Q: What does MACE-MPA-0 (machine-learned potential) give for Ga4AlSb5 [Imm2]?
A: The softest optical mode frequency at q = 0 (negative if unstable) is 46.09 cm⁻¹.

Task: estimate the PET-MAD-S 1.6+D3(BJ) (machine-learned potential) result for HfTiN₂Cl₂ [P2₁/m].
Answer: softest optical mode frequency at q = 0 (negative if unstable) 77.43 cm⁻¹

Task: estimate the optB88-vdW result for TaSnS₄ [P2/m].
Answer: softest optical mode frequency at q = 0 (negative if unstable) -60.54 cm⁻¹

Q: What does DFT-PBE give for SnSiO₄ [C222₁]?
A: The softest optical mode frequency at q = 0 (negative if unstable) is 54.02 cm⁻¹.

Q: What does SevenNet-l3i5 (machine-learned potential) give for TiIrO₄ [Cmmm]?
A: The softest optical mode frequency at q = 0 (negative if unstable) is 104.1 cm⁻¹.

Task: estimate the MEAM (force field) result for FeCoNi2 [Pmm2].
Answer: softest optical mode frequency at q = 0 (negative if unstable) 154.5 cm⁻¹

Task: estimate the PET-MAD-S 1.6 (machine-learned potential) result for Bi₂Sb₂STe₅ [Cm].
Answer: softest optical mode frequency at q = 0 (negative if unstable) -34.48 cm⁻¹

Q: What does SevenNet-0 (machine-learned potential) give for Ni₂AuInBi [P3m1]?
A: The softest optical mode frequency at q = 0 (negative if unstable) is 51.95 cm⁻¹.

Q: What does PET-OMat-S (machine-learned potential) give for Mn₂ZnAl [P4/mmm]?
A: The softest optical mode frequency at q = 0 (negative if unstable) is 162.1 cm⁻¹.

Q: What does SevenNet-l3i5 (machine-learned potential) give for W2Mo5 [C2/m]?
A: The softest optical mode frequency at q = 0 (negative if unstable) is 71.26 cm⁻¹.

Task: estimate the DFT-PBE result for Ta2MoCo [Fm-3m].
Answer: softest optical mode frequency at q = 0 (negative if unstable) 142.1 cm⁻¹

Q: What does DFT-PBEsol give for Ta₂RuCo [P4/mmm] (remark: not the ground state)?
A: The softest optical mode frequency at q = 0 (negative if unstable) is -37.37 cm⁻¹.

Task: estimate the PET-OMat-S (machine-learned potential) result for MnFeCo [I4mm].
Answer: softest optical mode frequency at q = 0 (negative if unstable) 229.9 cm⁻¹

Q: What does DFT-PBEsol give for Mn₂CoNi [P4/mmm]?
A: The softest optical mode frequency at q = 0 (negative if unstable) is 195.9 cm⁻¹.

Q: What does DFT-r2SCAN give for Be₃ZnS₂Te₂ [R3m]?
A: The softest optical mode frequency at q = 0 (negative if unstable) is 58.63 cm⁻¹.

Q: What does SevenNet-l3i5 (machine-learned potential) give for TaSiC₂ [P6₃mc]?
A: The softest optical mode frequency at q = 0 (negative if unstable) is 53.91 cm⁻¹.